ordered Hf0.5Zr0.5O2 [No. 7], substitutional Ta on the Hf site, ordered phase of the alloy, minimum-energy defect configuration at each q by HSE06 hybrid DFT (remark: the supercell may bias an open shell's anisotropy; not checked against measurements) -> ΔE^f (q = 0, hydrostatic, ΔV/V_0 = -1.5%) -34 meV, ΔE^f (q = 0, hydrostatic, ΔV/V_0 = +1.5%) 34 meV, E_form(ε_biax = -2%) − E_form(ε_biax = 0), (001) plane, q = 0 -93 meV, E_form(ε_biax = +2%) − E_form(ε_biax = 0), (001) plane, q = 0 66 meV, strain-induced shift in formation energy for charge state q = 0, uniaxial stress along [100], ε = -1% -20 meV, strain-induced shift in formation energy for charge state q = 0, uniaxial stress along [100], ε = +1% 17 meV
amorphous In-Ga oxide (In:Ga = 1:2), O atom (bonded to 3 Ga; 3.71 Å from the defect) at interstitial H (charge +1; as a hydroxyl; nearest metals Ga at 2.3 Å, In at 2.5 Å, In at 2.5 Å, Ga at 2.7 Å and Ga at 2.9 Å) by HSE06 on r2SCAN geometries (remark: such values missed their lab check; a learned potential made the glass) -> ¹⁷O NMR quadrupolar coupling parameter C_Q 5.71 MHz
densified amorphous SiO2, one Ar atom, at one cell's bottleneck, in a ring of 8 Si and 8 O atoms, centred 1.9 Å from the nearest atom of the undisturbed glass, closest contact Ar to O 2.49 Å, at the transition state by r2SCAN+rVV10 (remark: the glass is a bond-switching model) -> net atomic charge on Ar (Bader) -0.01 e, maximum host-atom displacement 0.64 Å, strain energy E_strain of the host glass 0.78 eV
Ir(CH2CHCHCH2)* + O* -> Ir* + CH2CHCH(CH2)O* on iridium(111) by harmonic transition-state theory on rev-vdW-DF2 (remark: this method missed its lab check on barriers; the saddle is only one stage's, and another may be higher; a much lower path may exist; DFT didn't follow the whole path) -> log10(k_f/s⁻¹) at 200 °C, per site at unit coverages -7.8, log10(k_f/s⁻¹) at 300 °C, per site at unit coverages -4.2, log10(k_f/s⁻¹) at 400 °C, per site at unit coverages -1.7, base-10 logarithm of the per-site reverse rate constant in s⁻¹ at 300 °C and unit coverages 4.8
α-AlF3(01-12) plus one AlF3 unit, ligand transfer F* + SiHCl(CH3)2 → Cl* + SiHF(CH3)2, which hands Cl to the added Al atom (originally bonded to 5 F), cell area 1.92 nm² by HSE06-D3(BJ)//r2SCAN+rVV10 (remark: r2SCAN+rVV10 missed its lab check on barriers) -> intrinsic activation energy (relative to the adsorbed reactant) 1.42 eV, apparent activation barrier relative to the separated reactants 0.36 eV, reverse barrier from the adsorbed products 0.41 eV
Si–H bond cleavage in the silicon cluster model Si(SiH3)(OH)2-H by OH⁻ in aqueous solution, plus 3 explicit H2O, etchant conc. 1 M, proceeding associatively on a path other than the lowest found by DLPNO-CCSD(T)/CBS//B3LYP-D4 plus ωB97M-V/SMD solvation (remark: this method missed its lab check) -> Gibbs free energy barrier at 25 °C (largest rise from the reactants or any preceding minimum) 48.2 kJ/mol
InGaZnO4 (amorphous, initially bare) after HCl adsorption to a surface coverage of 6.0 per square nanometer, cell area 1.16 nm² by r2SCAN+rVV10 (remark: a rebuilt layer, which a real surface needn't reach; one patch of a glass that a learned potential made) -> mean Bader charge before the modification, lifted surface Zn bonded to 3 Cl of the added atoms 1.28 e, mean q_Bader(Zn) after modification, lifted surface Zn bonded to 3 added Cl atoms 1.21 e, mean intact Zn–O back-bond length prior to modification for a raised surface Zn atom that binds 3 added Cl 1.895 Å, mean d(Zn–O) of intact back bonds after modification (lifted surface Zn bearing 3 added Cl) 1.960 Å
Cu [No. 225], isolated 1.77 nm thick (110) slab, 14-monolayer film, J ∥ [1-10], 300 K by r2SCAN meta-GGA (remark: not checked against measurements) -> ballistic conductance per unit width for a Fermi level shift of -0.2 eV 27.6 G₀/nm, ballistic conductance per unit width for a Fermi level shift of -0.1 eV 27.3 G₀/nm, ballistic conductance per unit width for a Fermi level shift of +0.1 eV 27.4 G₀/nm, ballistic conductance per unit width for a Fermi level shift of +0.2 eV 27.5 G₀/nm
CuCl + AlH3 → CuH + AlH2Cl (gas-phase ligand exchange) by CCSD(T)//ωB97X-D3(BJ) (remark: not checked against measurements) -> ΔH_r(T = 298 K) -45.0 kJ/mol
4H-SiC, substitutional In on the C site, 4H phase, 1×10²⁰ defects/cm³ on C h sites, +2 charge state, spin moment 3 μ_B each, excluding scattering by free carriers by HSE06 (partly with r2SCAN force constants) + T-matrix and Boltzmann transport (remark: the same calculation in r2SCAN missed its lab check on dopants that give free carriers; the defect's scattering is probably a little low; leaves out scattering by the defect's spin or reorientation; from a small supercell, whose images affect the defect strongly) -> mode-averaged phonon-defect scattering rate at ν = 2 THz 4.4 ns⁻¹, mode-averaged phonon-defect scattering rate at ν = 3 THz 930 ns⁻¹, mode-averaged phonon-defect scattering rate at ν = 4 THz 41 ns⁻¹, mode-averaged phonon-defect scattering rate at ν = 6 THz 46 ns⁻¹, mode-averaged phonon-defect scattering rate at ν = 8 THz 150 ns⁻¹, mode-averaged phonon-defect scattering rate at ν = 12 THz 140 ns⁻¹
antipolar o-ZrO2 (Pbca) with 6.25% Sc cation substitution compensated by 1.56% vacancies on the O sublattice, in-plane cell vectors of the polar phase's (111) plane scaled by 0% biaxial strain, own orientation of lowest energy, one special quasi-random Zr30Sc2O63 cell by r2SCAN+rVV10 -> average Bader charge of Sc 2.12 e, average Bader charge of Zr 2.69 e, average Bader charge of O -1.35 e
Ge-I, C at a substitutional site next to P at a substitutional site, at the measured lattice, charge -1, atom: Ge with 1 C at 1.94 Å and 3 Ge at 2.45 to 2.51 Å, 1.9 Å from the defect by HSE06 ΔSCF on r2SCAN geometries (remark: such values missed their lab check; one k-point can split like atoms by about 0.3 eV) -> Ge 2p core-level binding energy shift from the defect-free crystal -0.16 eV
free pair of neutral helium and silver atoms, ΔE = E_pair − ΣE_atom, lowest electronic state identified by scalar-relativistic PBE0 (remark: not checked against measurements) -> interaction energy at a separation of 0.7 Å 70.87 eV, interaction energy at a separation of 0.8 Å 44.02 eV, interaction energy at a separation of 0.9 Å 27.80 eV, interaction energy at a separation of 1 Å 17.67 eV, interaction energy at a separation of 1.1 Å 11.29 eV, interaction energy at a separation of 1.2 Å 7.293 eV
amorphous Al2O3 with 7.2 F per nm², surface Al atom (bonded to 3 O and F; 1.7 Å below the adsorbate-free surface's top heavy atom) beside reacted InMe3 (split into C2H6In (on F) and CH3 (on Al)), coverage 0.90 per nm² by HSE06 ΔSCF on r2SCAN+rVV10 geometries (remark: its lab check passed, but had no case like this; one small patch, and a learned potential made the glass; the surface is metastable, as it has a lower form; its calibration, in a metal, may not carry over; other products may be lower) -> Al 2p3/2 BE (vs. E_vac of the adsorbate-free surface, one-point calibration to experiment) 80.54 eV
amorphous Si3N4 with surface densities of 4.3 NH2 and 4.3 NH per nm², reaction N-H* + MoF6 → N-MoF5* + HF, cell footprint 1.16 nm², gas pressure set to 10 Pa by transition-state theory on HSE06-D3(BJ)//r2SCAN+rVV10 (remark: r2SCAN+rVV10 missed its lab check on sticking probabilities; a lower path may exist; its edge-sharing tetrahedra may be unusually reactive; one patch of a glass that a learned potential made; the slab has a lower form) -> activation energy for reaction out of the adsorbed state from the Arrhenius equation at 250 °C 0.50 eV, log10 of the surface reaction rate constant relative to the adsorbed state, k in s⁻¹, T = 250 °C 7.2, log10 of the reverse rate constant in s⁻¹ at 250 °C 7.8, log10 of the reaction probability at 250 °C -0.7
reaction cyclo[CH(SiH)CHCHCHCH]* → cyclo[CH(Si)CHCHCHCH]* + H* on Si-terminated C49-TiSi2(021) (axes a < c < b) by RPBE//rev-vdW-DF2 (remark: not checked against measurements) -> energy of reaction with all species adsorbed separately -0.30 eV
Hf0.5Zr0.5O2:Cd (6.25 cat%) in the monoclinic P21/c phase with compensating V_O on 3.12% of sites, zero stress, one Hf15Zr15Cd2O62 special quasirandom structure (SQS) by r2SCAN+rVV10 -> average Bader charge of Cd 1.32 e, average Bader charge of Hf 2.72 e, average Bader charge of Zr 2.68 e, average Bader charge of O -1.35 e
CO2* → CO* + O* on Mo(110) precovered with 10.7 O/nm², A = 1.12 nm² by optB88-vdW//rev-vdW-DF2 (remark: the same calculation in rev-vdW-DF2 missed its lab check on clean surfaces' barriers; the layer has a lower arrangement that the search missed; any barrier to entering the layer is left out) -> transition-state level on the energy profile, with the gas-phase reactant as zero -0.19 eV
dissociation of gaseous Ir(OH)2 into Ir(OH) and OH by r2SCAN-D4//ωB97X-D3(BJ) (remark: not checked against measurements; a ground state's spin is unsure) -> BDE(0 K) 4.12 eV
clean Si(001)-2×1, band of the antisymmetric Ge-Si stretch of SiH2 bonded to two Ge (one mode per cell) at the reacting site after the step SiH2(g) → SiH2* (at the two atoms of one dimer (bare Ge and bare Ge)), 2.4 nm² cell by GGA-PBEsol (remark: not checked against measurements; the product may have lower forms; less sure, as it couples to atoms that were held; rough, from few k-points) -> absolute IR intensity A per cell (E ∥ surface, both directions summed) 0.1 km/mol
wurtzite-phase Al0.75Sc0.25N in which arsenic occupies 8.33% of the anion positions, zero stress, one Al36Sc12N44As4 special quasirandom structure (SQS) by r2SCAN+rVV10 -> mean Born effective charge of arsenic at right angles to the c axis -2.11 e, Z*_33(As), mean, with axis 3 along c -2.63 e
W(110) (clean surface), Mo atom (in Cl3MoO; bonded to O and 3 Cl, and to 2 W of the surface) of the adsorbed product of the step MoOCl4 → MoOCl3* + Cl*, 0.88 nm⁻² coverage by RPBE ΔSCF on r2SCAN+rVV10 geometries (remark: its lab check passed, but had no case like this; not fully relaxed in its magnetic state; its calibration, in a metal, may not carry over; the product may have lower forms; less sure for a transition metal in a compound) -> binding energy of the Mo 3d5/2 photoemission line (zero at the Fermi level, calibrated using one measured line) 227.91 eV
free pair of neutral zirconium and lutetium atoms, lowest electronic state found, head-on collision, vs. center-of-mass energy by scalar-relativistic ωB97M-V (remark: not checked against measurements) -> distance of closest approach at 1000 eV 0.693 Å, distance of closest approach at 3000 eV 0.513 Å
clean (110) surface of GaAs, recoil ejection of As from the surface, momentum imparted along the outward normal to the topmost atom, As, held to the surface by 3 As-Ga bonds, 1.35 nm² surface cell at 0 K by HSE06 on r2SCAN geometries (remark: not checked against measurements) -> energy required to fully detach neutral As without re-optimisation of any atomic positions 5.70 eV
TiN(111)/o-Hf0.5Zr0.5O2/TiN(111) capacitor with 5.6 excess O atoms/nm², Ti atom (bonded to 3 N at 2.06 to 2.14 Å, 1 C at 2.08 Å and 2 O at 2.14 to 2.23 Å; bonded to the added C; in the electrode's outer plane that the polarization points towards) at interstitial C (1.4 Å outside the electrode's outer plane that the polarization points towards) in a stack by LAK ΔSCF on r2SCAN geometries (remark: atoms' shifts narrowly missed their lab check; one small model of the interface; the oxide has a head-to-head domain wall; includes a wider rearrangement of the stack) -> titanium 2p3/2 photoelectron binding energy E_b below the Fermi level, calibrated to one experimental reference line 454.68 eV, Ti 2p core-electron binding energy (CEBE) minus its mean inside the electrode without the defect -0.34 eV
gaseous Bi(SiH3)⁻, doublet, anion of: (silyl)bismuth by ωB97X-D3(BJ) -> Bi Hirshfeld charge -0.62 e, summed Hirshfeld charge of the atoms in the silyl ligand -0.38 e, Hirshfeld spin population on the Bi atom 0.90, Hirshfeld ρ_spin(SiH₃) 0.10
the gas-phase dissociative ionization e⁻ + TiF4(py) → TiF3(py)⁺ + F + 2 e⁻, py: pyridine by r2SCAN-D4//ωB97X-D3(BJ) (remark: not checked against measurements) -> thermodynamic threshold energy at 0 K 11.95 eV
Zr-alloyed CaTiO3 perovskite with 6 Zr on the Ti sublattice per 8 formula units, single-domain crystal at 0 K modeled by one zero-stress SQS, strain held fixed, space group P21, pseudocubic lattice constants a ≤ b ≤ c by r2SCAN+rVV10 with PBEsol's Born charges and ε∞ (remark: this method missed its lab check; the cell is polar, so this may be a frozen ferroelectric's response; r2SCAN+rVV10 overestimates undoped CaTiO3's permittivity) -> Tr(ε_static)/3 41.1, static relative permittivity along the a axis 39.0, static relative permittivity along the b axis 41.8, static dielectric constant along c 42.4
SiHF3 on Si/Ti-terminated Ti5Si3(0001) by detailed balance with unit sticking on rev-vdW-DF2 (remark: this method missed its lab check on binding energies; the program warned about an electronic state) -> log₁₀ of the desorption rate coefficient in s⁻¹ at 200 °C -2.6, log₁₀ of the desorption rate coefficient in s⁻¹ at 300 °C 0.8, log₁₀ of the desorption rate coefficient in s⁻¹ at 400 °C 3.1
wurtzite-type ZnO, (0001) film, ε_xx = ε_yy = +3% by GGA-PBEsol (remark: not checked against measurements) -> stiffened longitudinal acoustic velocity along c 5.80 km/s
0.25 ML O(hcp)/Ru(0001)-(2×2), C atom (bonded to 3 H and Al; one of 2 alike) of intact adsorbed AlHMe2, 0.99 nm⁻² coverage by r2SCAN on r2SCAN+rVV10 geometries (remark: partly dissociated, with a bond stretched by over 18%; at best metastable, as a reacted form is lower) -> ground-state Bader charge of C -0.71 e, Bader charge on C in the core-hole state, including the charge of the hole -1.38 e, Bader electrons gained by the adsorbate upon core-hole creation (overestimates the charge transfer) 0.24
free-standing (110) slab of tetragonal (P42/nmc) HfO2 with 4 cation layers, 3.6 × 3.6 × 5.2 Å cell setting, bare surfaces, lateral lattice parameters relaxed under symmetry constraints, areas from the unrelaxed slab by r2SCAN+rVV10 (remark: not checked against measurements; keeps its phase only while its symmetry is held) -> avg. cation Bader charge, cation layer no. 1 from surface, avg. of both faces 2.59 e, avg. cation Bader charge, cation layer no. 2 from surface, avg. of both faces 2.66 e